{"formula": "NdV8Pd4", "sg": "I4/mmm, #139", "xc": "PBE", "remark": "4f levels left out", "theoretical gap between filled and empty bands at the mesh's k-points, which can be wider than the band gap (0 if under 0.1 eV) [eV]": 0.00}
{"formula": "SrLuFe4O7", "sg": "Cc, #9", "xc": "r2SCAN", "theoretical gap between filled and empty bands at the mesh's k-points, which can be wider than the band gap (0 if under 0.1 eV) [eV]": 0.29}
{"formula": "La3Mn3Sb4", "sg": "Fdd2, #43", "xc": "PBE", "theoretical gap between filled and empty bands at the mesh's k-points, which can be wider than the band gap (0 if under 0.1 eV) [eV]": 0.00}
{"formula": "Eu2Os3B5", "sg": "C2, #5", "xc": "PBE+U", "theoretical gap between filled and empty bands at the mesh's k-points, which can be wider than the band gap (0 if under 0.1 eV) [eV]": 0.00}
{"formula": "Sm2Fe9Co6Al2", "sg": "R-3m, #166", "xc": "PBE", "remark": "4f levels left out", "theoretical gap between filled and empty bands at the mesh's k-points, which can be wider than the band gap (0 if under 0.1 eV) [eV]": 0.00}
{"formula": "Ca3InCrO6", "sg": "R-3c, #167", "xc": "r2SCAN", "theoretical gap between filled and empty bands at the mesh's k-points, which can be wider than the band gap (0 if under 0.1 eV) [eV]": 2.25}
{"formula": "Cs3V2O2F7", "sg": "C2/c, #15", "xc": "PBE+U", "theoretical gap between filled and empty bands at the mesh's k-points, which can be wider than the band gap (0 if under 0.1 eV) [eV]": 2.90}
{"formula": "Ni2Zn3Ge", "sg": "Fd-3m, #227", "xc": "PBE", "theoretical gap between filled and empty bands at the mesh's k-points, which can be wider than the band gap (0 if under 0.1 eV) [eV]": 0.00}
{"formula": "Rb4Cr2O5", "sg": "Cm", "xc": "PBE+U", "theoretical gap between filled and empty bands at the mesh's k-points, which can be wider than the band gap (0 if under 0.1 eV) [eV]": 1.52}
{"formula": "Nd2Cu9Fe3P7", "sg": "P-6", "xc": "PBE", "remark": "4f levels left out", "theoretical gap between filled and empty bands at the mesh's k-points, which can be wider than the band gap (0 if under 0.1 eV) [eV]": 0.00}
{"formula": "CsFe2F7", "sg": "I4/mcm, #140", "xc": "r2SCAN", "theoretical gap between filled and empty bands at the mesh's k-points, which can be wider than the band gap (0 if under 0.1 eV) [eV]": 2.74}
{"formula": "Ag2MnSiO5", "sg": "P4/nmm, #129", "xc": "PBE+U", "theoretical gap between filled and empty bands at the mesh's k-points, which can be wider than the band gap (0 if under 0.1 eV) [eV]": 0.00}
{"formula": "Co2PbSb3O8", "sg": "Ama2, #40", "xc": "PBE+U", "theoretical gap between filled and empty bands at the mesh's k-points, which can be wider than the band gap (0 if under 0.1 eV) [eV]": 0.72}
{"formula": "Y3MnO6", "sg": "Cmc2_1, #36", "xc": "PBE+U", "theoretical gap between filled and empty bands at the mesh's k-points, which can be wider than the band gap (0 if under 0.1 eV) [eV]": 0.68}
{"formula": "NiTl2O4", "sg": "Pnma, #62", "xc": "r2SCAN", "theoretical gap between filled and empty bands at the mesh's k-points, which can be wider than the band gap (0 if under 0.1 eV) [eV]": 0.00}
{"formula": "BaTb2Mn2O7", "sg": "C2/m, #12", "xc": "r2SCAN", "remark": "4f levels left out", "theoretical gap between filled and empty bands at the mesh's k-points, which can be wider than the band gap (0 if under 0.1 eV) [eV]": 0.00}